compound, space group, method, calculated energy gap between occupied and unoccupied states [eV]
rhombohedral SnCdPSb, "R3m, No. 160", PBE+D3(BJ), 0.026